DFT results

amorphous In-Ga-Zn oxide (In:Ga:Zn = 10:1:1), In atom (bonded to 6 O; 3.66 Å from the defect) (the lower in coupling of 2 such) at an O vacancy holding two H (charge 0; as two H on metals; the missing O was bonded to 4 In; nearest metals In at 2.1 Å, In at 2.2 Å, In at 2.3 Å, In at 2.3 Å and In at 3.4 Å)
functional: LAK on r²SCAN geometries
remark: such values missed their lab check, which had only other elements; a learned potential made the glass
indium-115 quadrupolar coupling C_Q: -193 MHz

a-In-Ga-O (cation ratio In:Ga = 1:2), In atom (bonded to 6 O; to 5 O without the defect; 4.00 Å from the defect) at interstitial H (charge -1; as a hydroxyl; nearest metals In at 2.6 Å, In at 2.8 Å, Ga at 2.9 Å, Ga at 3.0 Å and Ga at 3.4 Å)
functional: HSE06 on r²SCAN geometries
remark: such values missed their lab check, which had only other elements; a learned potential made the glass; metals trap two of the electrons, and in HSE06 such forms are almost never as stable as charge +1
indium-115 quadrupolar coupling C_Q: -245 MHz

amorphous InGaZnO4 of low density (4.75 g/cm³), In atom (bonded to 5 O; 3.66 Å from the defect) at an O vacancy holding one H (charge -1; as H on metal; the missing O was bonded to 2 In and 1 Ga; nearest metals Ga at 1.7 Å, In at 2.6 Å, Ga at 3.2 Å, Zn at 3.3 Å and In at 3.5 Å)
functional: LAK on r²SCAN geometries
remark: such values missed their lab check, which had only other elements; a learned potential made the glass; it may ionize in a larger cell; metals trap two of the electrons, and in HSE06 such forms are almost never as stable as charge +1
indium-115 quadrupolar coupling C_Q: -237 MHz

amorphous In-Ga-Zn oxide (In:Ga:Zn = 3:1:2), In atom (with a share of the trapped electrons; neighbours O at 2.06, 2.07, 2.17, 2.26 and 2.27 Å; nearest metal In at 3.02 Å; 4.7 Å from the defect) at an O vacancy holding one H (charge -1; as H on metal; the missing O was bonded to 2 In, 1 Ga and 1 Zn; nearest metals Zn at 1.9 Å, Ga at 2.0 Å, In at 2.1 Å, In at 2.4 Å and Ga at 3.4 Å)
functional: DFT-r2SCAN
remark: such values missed their lab check, which had only other elements; a learned potential made the glass; it may ionize in a larger cell; metals trap two of the electrons, and in HSE06 such forms are almost never as stable as charge +1
indium-115 quadrupolar coupling C_Q: -192 MHz
η (EFG): 0.55

a-In₂O₃, In atom (bonded to 6 O at 2.11 to 2.29 Å), defect-free, quenched sample 1
functional: DFT-r2SCAN
remark: such values missed their lab check, which had only other elements; a learned potential made the glass; the sign means little, as η is near 1
indium-115 quadrupolar coupling C_Q: -134 MHz
η (EFG): 1

amorphous phase of In-Ga-Zn-O with 3:1:1 cation stoichiometry, In atom (bonded to 5 O at 2.11 to 2.23 Å), defect-free, quenched sample 3
functional: r²SCAN with semicore states
remark: such values missed their lab check, which had only other elements; a learned potential made the glass
indium-115 quadrupolar coupling C_Q: 200 MHz

amorphous In-Ga-Zn oxide (In:Ga:Zn = 1:1:4), In atom (bonded to 5 O at 1.97 to 2.26 Å), defect-free, quenched sample 1
functional: DFT-r2SCAN
remark: such values missed their lab check, which had only other elements; a learned potential made the glass
indium-115 quadrupolar coupling C_Q: -262 MHz
η (EFG): 0.72

a-In-Zn-O (cation ratio In:Zn = 1:1), In atom (with a share of the trapped electrons; neighbours O at 2.15, 2.19 and 2.26 Å; nearest metal In at 2.97 Å; 1.96 Å from the defect) at an O vacancy (charge 0; the missing O was bonded to 3 In and 1 Zn; nearest metals In at 2.0 Å, In at 2.4 Å, Zn at 2.6 Å, In at 2.8 Å and Zn at 3.4 Å)
functional: LAK on r²SCAN geometries
remark: such values missed their lab check, which had only other elements; a learned potential made the glass
indium-115 quadrupolar coupling C_Q: -312 MHz
η (EFG): 0.61